DFT results

- tetragonal Al4Co3Ir (P4/mmm), neutral antisite Co on the Ir sublattice, 32-site supercell, all Δμ = 0 relative to the elemental phases: DFT (PBEsol) defect formation energy 0.70 eV
- orthorhombic AlGa4In3As8 (Amm2), neutral Ga vacancy, 32-site supercell, all Δμ = 0 relative to the elemental phases: PET-OMat-S (machine-learned potential) defect formation energy 2.94 eV
- tetragonal Co3Fe2 (I4/mmm), neutral Fe vacancy, 25-atom supercell, Fe-rich conditions: SevenNet-0 (machine-learned potential) (remark: doubtful: it relaxed to a cell whose proportions differ from the given one's by over 8%) defect formation energy 1.77 eV
- orthorhombic CuBa2GeSi2 (Fmmm), neutral Ba vacancy (next to 2 Cu, 2 Ge and 8 Si), 24-site supercell, all Δμ = 0 relative to the elemental phases: MS-B86bl (remark: doubtful: it includes the strain energy of another functional's geometry) defect formation energy 3.20 eV
- monoclinic ThRb2Cl2I4 (C2/m), neutral Rb vacancy, 36-site supercell, all Δμ = 0 relative to the elemental phases: PET-OMat-S (machine-learned potential) defect formation energy 2.99 eV
- tetragonal MnLiCsTe2 (I-4m2), neutral interstitial Li, 45-site supercell, all Δμ = 0 relative to the elemental phases: hybrid DFT (HSE06) (remark: not the ground state; doubtful: it includes the strain energy of another functional's geometry) defect formation energy 0.94 eV
- trigonal Al2La3Mg (P-3m1), neutral Al vacancy (site 3 of 3), 48-site supercell, all Δμ = 0 relative to the elemental phases: DFT (PBEsol) defect formation energy 1.52 eV
- AgF3 (Im-3), neutral O interstitial, 32-atom cell, F-rich: r²SCAN-L (remark: doubtful: it includes the strain energy of another functional's geometry) defect formation energy 1.34 eV